DFT results

alpha-gallium(III) nitride, In at the Ga position next to the Ga vacancy, charge -1, spin 1, about Cs symmetry, nucleus: Ga with 4 N at 1.87 to 1.97 Å, 3.86 Å from the atom with the most spin | HSE06 hybrid DFT (remark: the isotropic part lacks core polarization) | smallest-magnitude principal value of the ⁶⁹Ga hyperfine tensor: -4.10 MHz | gallium-69 hyperfine parameter along the principal axis of second-strongest coupling: -4.58 MHz | gallium-69 hyperfine parameter along the principal axis of strongest coupling: -4.75 MHz
monoclinic gallia, Sn at the Ga position next to the Ga vacancy, charge 0, spin 1, on the Ga site with 4 O at a mean 1.84 Å and the Ga site with 4 O at a mean 1.84 Å, about C2h symmetry, nucleus: Ga with 4 O at 1.83 to 1.88 Å, 3.27 Å from the atom with the most spin, mean of 4 alike | HSE06 hybrid DFT (remark: the isotropic part lacks core polarization) | smallest-magnitude principal value of the ⁶⁹Ga hyperfine tensor: -1.05 MHz | gallium-69 hyperfine parameter along the principal axis of second-strongest coupling: -1.61 MHz | gallium-69 hyperfine parameter along the principal axis of strongest coupling: -1.69 MHz
3C-gallium(III) phosphide, Zn at the Ga position next to the P vacancy, charge +1, spin 1/2, about C3v symmetry, nucleus: Ga with 4 P at 2.36 to 2.39 Å, 3.7 Å from the atom with the most spin, mean of 3 alike | HSE06 hybrid DFT (remark: this charge is never the stable one; the isotropic part lacks core polarization) | smallest-magnitude principal value of the ⁶⁹Ga hyperfine tensor: 21.1 MHz | gallium-69 hyperfine parameter along the principal axis of second-strongest coupling: 21.6 MHz | gallium-69 hyperfine parameter along the principal axis of strongest coupling: 27.4 MHz
zinc-blende gallium(III) arsenide (space group F-43m), Mn at the Ga position, charge -1, spin 5/2, about Td symmetry, nucleus: Ga with 4 As at 2.42 to 2.47 Å, 4.02 Å from the atom with the most spin, mean of 12 alike | HSE06 hybrid DFT (remark: the isotropic part lacks core polarization) | smallest-magnitude principal value of the ⁶⁹Ga hyperfine tensor: 11.9 MHz | gallium-69 hyperfine parameter along the principal axis of second-strongest coupling: 12.1 MHz | gallium-69 hyperfine parameter along the principal axis of strongest coupling: 13.7 MHz